{"compound": "zinc-blende GaP", "space_group": "F-43m", "system": "Zn on Ga's site next to Zn on Ga's site, charge -1, spin 1/2, about C2v symmetry, nucleus: Ga with 4 P at 2.32 to 2.37 Å, 2.32 Å from the atom with the most spin, mean of 2 alike", "method": "DD-PBE0 on HSE06 geometries", "remark": "probably depends on the cell's size", "net spin on the atom (in its Voronoi cell) [electrons]": 0.000}
{"compound": "gaseous RuF2(CO)2", "system": "name: dicarbonyldifluororuthenium", "method": "binary-encounter-Bethe (BEB) theory on G0W0 levels//ωB97X-D3(BJ)", "remark": "not checked against measurements; a ground state's spin is unsure", "total electron-impact ionization cross section at 100 eV [Å²]": 13.4, "total electron-impact ionization cross section at 200 eV [Å²]": 11.8, "total electron-impact ionization cross section at 500 eV [Å²]": 7.52, "total electron-impact ionization cross section at 1000 eV [Å²]": 4.72}
{"compound": "amorphous Ga-Zn-O with Ga:Zn = 2:1", "system": "O atom (bonded to 3 Ga; 2.91 Å from the defect) at an O vacancy with one H 3.0 Å away (charge -1; as H on metal; the missing O was bonded to 2 Ga and 2 Zn; the metals nearest to the vacant site are Ga at 1.1 Å, Ga at 1.7 Å, Zn at 2.5 Å, Ga at 3.2 Å and Zn at 3.4 Å)", "method": "HSE06 on r2SCAN geometries", "remark": "such values missed their lab check; a learned potential made the glass; metals trap two of the electrons; includes a lasting rearrangement of the glass", "quadrupole coupling C_Q of ¹⁷O [MHz]": 4.93}
{"compound": "amorphous 3:2:1 indium-gallium-zinc oxide", "system": "O atom (bonded to 1 In, 1 Ga and 1 Zn; 3.50 Å from the defect) at an O vacancy (charge 0; the missing O was bonded to 1 In, 2 Ga and 1 Zn; nearest metals In at 1.6 Å, Ga at 1.6 Å, Ga at 2.7 Å, Zn at 3.1 Å and Ga at 3.2 Å)", "method": "DFT (r2SCAN)", "remark": "such values missed their lab check; a learned potential made the glass; the structure isn't a minimum in HSE06; the sign means little, as η is near 1", "quadrupole coupling C_Q of ¹⁷O [MHz]": -4.30, "field-gradient asymmetry η": 0.99}
{"compound": "the gas-phase protolysis SiI(CH3)2(N(CH3)2) + HI → SiI2(CH3)(N(CH3)2) + CH4", "method": "ωB97M-V//ωB97X-D3(BJ)", "remark": "this method missed its lab check on activation energies", "activation enthalpy at 298 K (from separated reactants, singlet path) [kJ/mol]": 164.7}
{"compound": "Si dangling bond with two Si and one O back bonds near the Si(001)/Al2O3 interface", "system": "0.6 Å into the Si from interface 1, the upper (001) face of Si against Al2O3, total charge -1, reaction: Si-H + H in a bond of the channel → bare Si + H2", "method": "hybrid DFT (HSE06)", "remark": "one path at one site in one model; the bonds that change differ from those named; this method missed its lab check", "energy of the initial state relative to the neutral dangling bond alone, H2 in the gas and an electron at the conduction edge of Si [eV]": -0.12, "energy of the transition state relative to the neutral dangling bond alone, H2 in the gas and an electron at the conduction edge of Si [eV]": 1.05, "energy of the final state relative to the neutral dangling bond alone, H2 in the gas and an electron at the conduction edge of Si [eV]": 0.01}
{"compound": "HBr adsorbed on hydroxylated α-Al2O3(0001), with 5.1 terminal OH and 5.1 bridging OH per nm²", "system": "coverage 0.73 per nm², reacted: split into Br (on Al) and H (on O), 1 Br-H bond opened", "method": "ωB97M-V//r2SCAN+rVV10", "remark": "not checked against measurements; other products may be lower", "reactive adsorption energy from the gas (negative if exothermic) [eV]": -1.18}
{"compound": "ZrSi2", "space_group": "Cmcm", "system": "Cr migration by the vacancy mechanism, on Zr's site, paired with a vacancy of Zr, axes c < a < b", "method": "RPBE on r2SCAN geometries", "magnetic moment of Cr (at the transition state) [μB]": 1.83}
{"compound": "Si0.5Ge0.5(100)-2×1 with one H per dimer atom, post-adsorption of 3.3 HCl/nm²", "system": "removal of one surface atom as GeH2(g), simulation cell with a 1.23 nm² cross-section parallel to the surface", "method": "RPBE//r2SCAN+rVV10", "remark": "not checked against measurements; a rebuilt layer, which a real surface needn't reach; an upper bound; one random arrangement of the alloy", "removal energy (at the easiest site found, with any ligands taken from the surface) [eV]": 1.90}
{"compound": "a-SiO2 surface at a coverage of 4.1 OH/nm²", "system": "band of the bend of CH bonded to two C and Ru (mixed with the C-C stretch of CH bonded to two C and Ru; the highest in wavenumber of 4 such; 2 modes per cell) at the reacting site before the step O-H* + O-Ru(C5H5)* → (O)2Ru* + CpH (earlier: RuCp2 binds at O-H and loses Cp as CpH), cell covering 1.5 square nanometres", "method": "rev-vdW-DF2", "remark": "not checked against measurements; one small patch, and a learned potential made the glass", "infrared intensity (per cell, field normal to the surface) [km/mol]": 1.1}
{"compound": "decomposition of CH3CHCHC* into CH2CHCHC* and H* over Ni/Si-terminated NiSi(010) (lattice constants ordered b < a < c)", "method": "r2SCAN+rVV10//rev-vdW-DF2", "remark": "the same calculation in rev-vdW-DF2 missed its lab check", "activation barrier from the adsorbed reactant [eV]": 1.14}
{"compound": "m-HfO2(-111) bearing 2.3 nm⁻² terminal and 2.3 nm⁻² bridging OH, then with Cl substituted for OH at 3.1 nm⁻²", "system": "recoil ejection of HfCl2 from the surface, collective kick of the HfCl2 unit (shared ligands in) along the surface normal, outward, 5 Hf–O and 3 Cl–Hf bonds to the surface, Hf at −1.83 Å relative to the highest atom, 1.31 nm² cell, 0 K", "method": "r2SCAN+rVV10 on r2SCAN geometries", "remark": "not checked against measurements", "frozen-atom removal energy (to take neutral HfCl2 far away with every atom frozen) [eV]": 20.34}
{"compound": "4H-SiC(0001) slab with one H adsorbed on every first-layer Si atom", "system": "band of the bend of SiH bonded to three C (8 modes per cell) at the reacting site after the step Si-H* + Hf(NMe2)4 → Si-Hf(NMe2)3* + HNMe2, cell covering 1.0 square nanometres", "method": "rev-vdW-DF2", "remark": "not checked against measurements; the product may have lower forms; less sure, as it couples to atoms that were held", "infrared intensity (per cell, field normal to the surface) [km/mol]": 1.4}
{"compound": "reaction 19/2 TiSi(s) + TiCpCl3(g) → 19/4 TiSi2(s) + 5 TiC(s) + 3/4 TiCl4(g) + 5/2 H2(g)", "method": "rev-vdW-DF2", "remark": "this method missed its lab check, putting depositions too far uphill", "electronic reaction energy [eV]": -2.34, "reaction free energy with each gas at 1 bar (200 °C) [eV]": -4.24, "reaction free energy with each gas at 1 bar (300 °C) [eV]": -4.49, "reaction free energy with each gas at 1 bar (400 °C) [eV]": -4.74}
{"compound": "CH3CH2I* dissociation to C2H5* + I* on I/Ir(111) with an initial coverage of 4.8 I atoms/nm²", "system": "1.03 nm² of surface per periodic cell", "method": "harmonic transition-state theory on rev-vdW-DF2", "remark": "this method missed its lab check on clean surfaces' barriers; further bonds break past the saddle", "log10 of the forward rate constant in s⁻¹ (200 °C)": 10.4, "log10 of the forward rate constant in s⁻¹ (300 °C)": 10.7, "log10 of the forward rate constant in s⁻¹ (400 °C)": 11.0, "log10 of the backward rate constant in s⁻¹ (300 °C, per site at unit coverages)": 5.6}
{"compound": "polar orthorhombic Hf0.5Zr0.5O2 (space group 29) with cation-site Sr at 3.12% and compensating O vacancies on 1.56% of the O sublattice", "system": "(111) film, +3% biaxial strain, one Zr16Hf15SrO63 SQS, lowest-barrier unconstrained switching path found, 32 f.u.", "method": "HSE06 on r2SCAN+rVV10 geometries", "remark": "not checked against measurements; the saddle is unconfirmed", "switching barrier [meV per formula unit]": 10.3}
{"compound": "perovskite-phase SrZrO3 with 1 scandium substituted for zirconium and 1 hydrogen interstitial for every 8 formula units", "system": "most stable configuration found, fully relaxed cell, P1 symmetry", "method": "r2SCAN+rVV10", "remark": "not checked against measurements", "mean bond length of Sr [Å]": 2.664, "shortest bond of Sr [Å]": 2.477, "effective coordination number of Sr": 7.7, "largest displacement of Sr from its ideal site [Å]": 0.29, "mean bond length of Zr [Å]": 2.098, "shortest bond of Zr [Å]": 1.987}
{"compound": "CHOH adsorbed on Mo(321) precovered with 5.4 I per nm²", "system": "1.11 nm² cell", "method": "r2SCAN+rVV10//rev-vdW-DF2", "remark": "the same calculation in rev-vdW-DF2 missed its lab check on clean surfaces", "formation energy (against CH4(g), H2O(g) and H2(g)) [eV]": 1.80, "change in adsorption energy from the clean surface (positive if weaker) [eV]": 0.77}
{"compound": "amorphous In-Zn oxide (In:Zn = 2:1)", "system": "O atom (bonded to 2 In and 2 Zn; 3.95 Å from the defect) at an O vacancy holding one H (charge -1; as H on metal; the missing O was bonded to 3 In and 1 Zn; nearest metals In at 1.8 Å, In at 2.3 Å, Zn at 2.7 Å, In at 3.7 Å and In at 3.8 Å)", "method": "HSE06 on r2SCAN geometries", "remark": "such values missed their lab check; a learned potential made the glass; it may ionize in a larger cell; metals trap two of the electrons, and in HSE06 such forms are almost never as stable as charge +1; the sign means little, as η is near 1", "quadrupole coupling C_Q of ¹⁷O [MHz]": -0.91}
{"compound": "H2O2-driven aqueous oxidation of the Si-C bond of the cluster SiF3-CH2SiH3, modelling SiC or SiCO", "system": "reactants plus 3 explicit H2O, etchant conc. 1 M, multistep oxidative route", "method": "LC-ωPBE-D3(BJ)/SMD//B3LYP-D4", "remark": "this method missed its lab check; the change with temperature is unreliable", "log10 of the Eyring rate per bond in s⁻¹ (80 °C, 1 mol/L of etchant)": -11.5}
{"compound": "aqueous Si–Si bond cleavage in Si(SiH3)(OH)2-SiH3 (a cluster model of silicon) by H2O with the assistance of HF", "system": "direct mechanism with no adduct intermediate, 3 additional explicit waters, etchant concentration 1 mol/L", "method": "ωB97M-V/C-PCM//B3LYP-D4", "remark": "this method missed its lab check", "Gibbs energy of the reactant complex relative to the separated reactants (25 °C) [kJ/mol]": 22.1}
{"compound": "Ru at the Ir(111)/α-Al2O3(0001) coincidence interface with Al-terminated α-Al2O3", "system": "A = 0.77 nm² per solute, coincidence lattice of 3:1 surface meshes, azimuthal rotation 30°, Al2O3 strained by -1.1% and -1.1%", "method": "DFT (r2SCAN)", "remark": "not checked against measurements; an idealized interface, with no sites tried inside the Al2O3; the cell's two interfaces act on each other across the thin layer", "free-surface segregation energy from a substitutional site in bulk Ir (negative if bound) (solute on the Ir fracture surface) [eV]": -0.09}
{"compound": "amorphous 2:1:1 indium-gallium-zinc oxide", "system": "O atom (of a hydroxyl; neighbours Zn at 2.00 Å (which has 4 O), In at 2.26 Å (5 O), In at 2.40 Å (5 O); H at 0.983 Å; 0.98 Å from the defect) at interstitial H (charge +1; as a hydroxyl; nearest metals Zn at 2.6 Å, In at 2.7 Å, In at 3.0 Å, In at 3.0 Å and In at 3.0 Å)", "method": "DFT (r2SCAN)", "remark": "such values missed their lab check; a learned potential made the glass; includes a lasting rearrangement of the glass", "quadrupole coupling C_Q of ¹⁷O [MHz]": -5.35, "field-gradient asymmetry η": 0.18}
{"compound": "hexagonal GaN", "system": "N-site As next to a vacant N site (AsN–VN), net magnetization 1 μB (q = 0), 0 μB (q = -1)", "method": "HISS", "remark": "such barriers missed their lab check, and real ones can be far lower", "classical capture barrier from the configuration-coordinate curves (electron capture at charge 0) [eV]": 0.00, "Marcus capture barrier (electron capture at charge 0) [eV]": 0.00, "Marcus capture barrier (hole capture at charge -1) [eV]": 1.89}
{"compound": "interstitial B atom in the vicinity of the a-Al2O3/a-InGa3Zn2O8 interface", "system": "1.4 Å into the amorphous InGa3Zn2O8 from interface 2, bonded to 4 O at charge +3, bonded to 1 Ga + 2 O at charge +1", "method": "TASK", "remark": "one site in one model; one charge is only metastable; includes a wider rearrangement of the stack; not converged with the cell's size; an unsure charge correction; its depth differs with its charge; the same calculation in HSE06 missed its lab check", "transition level above valence band of amorphous InGa3Zn2O8 (+3/+2) [eV]": 4.46}
{"compound": "Ni3Si", "space_group": "Pm-3m", "system": "Li solute, element-rich limits at μi = μi(pure element) or where a vacancy formation energy reaches zero, other compounds neglected", "method": "optB86b-vdW on r2SCAN geometries", "remark": "the same calculation in r2SCAN missed its lab check; this route is in doubt", "equilibrium activation energy of diffusion by Ni vacancies, from its most stable site (Ni-rich) [eV]": 2.57, "equilibrium activation energy of diffusion by Ni vacancies, from its most stable site (Si-rich) [eV]": 1.83}
{"compound": "WBr₅ on the Si-terminated tetragonal WSi₂(112) surface at an initial Cl coverage of 6.4 atoms/nm²", "system": "1.24 nm² of surface per periodic cell", "method": "rev-vdW-DF2", "remark": "the surface itself rearranges; the layer rearranges into a higher form than its reference, and a lower one may exist; the layer has a lower arrangement that the search missed; may include a further rebuilding of the surface", "net Bader charge on the adsorbate [e]": -0.40, "work function change on adsorption [eV]": 0.08, "highest harmonic wavenumber of the adsorbate [cm-1]": 247}
{"compound": "splitting of surface-bound Al(CH3)Cl2 into surface-bound Al(CH3)Cl and Cl on the Al/Co-terminated (110) face of CoAl already carrying 13.2 adsorbed aluminum atoms per square nanometer", "system": "0.91 nm² of surface per periodic cell", "method": "rev-vdW-DF2", "remark": "this method missed its lab check on clean surfaces' barriers; the saddle has no imaginary mode on a rigid slab; a reactant or product has no intact minimum; further bonds break past the saddle", "energy of the transition state relative to the gas-phase reactant [eV]": -1.81}
{"compound": "RuSi", "space_group": "Pm-3m", "system": "Ru-site Cu (CuRu)", "method": "PBEsol on r2SCAN geometries", "remark": "not checked against measurements", "solution energy (against bulk Cu and bulk Ru) [eV]": 2.47}
{"compound": "antipolar orthorhombic Hf0.5Zr0.5O2 (space group Pbca) in which aluminum and scandium substitute for 3.12% and 3.12% of the cations, respectively, and 1.56% of the oxygen sites are left empty to compensate", "system": "fully relaxed Hf15Zr15AlScO63 supercell, one special quasi-random structure", "method": "DFT (r2SCAN)", "remark": "not checked against measurements", "energy relative to the polar Pca21 phase [meV per formula unit]": -7.6}
{"compound": "bare monoclinic-phase ZrO2(-111)", "system": "reaction ZnEt2 → ZnEt* + Et* (dissociative adsorption), calculated in a cell of 1.33 square nanometers", "method": "r2SCAN+rVV10", "remark": "not checked against measurements", "adsorption energy before reaction (negative if bound) [eV]": -1.59, "reaction energy (from the separated reactants to the product) [eV]": -0.97, "reaction energy (from the separated reactants to the product, at the best site found) [eV]": -1.13}
{"compound": "O vacancy with extra H and F, near the a-Al2O3/a-SiO2 interface", "system": "distance from interface 1 into the amorphous Al2O3: 0.6 Å", "method": "HISS", "remark": "one site in one model; not checked against measurements", "binding energy (positive if bound) relative to a free H atom and a free F atom (charge 0 before and after) [eV]": 7.87, "binding energy (positive if bound) relative to a free H atom and a free F atom (Fermi level at the CBM of amorphous Al2O3) [eV]": 7.87}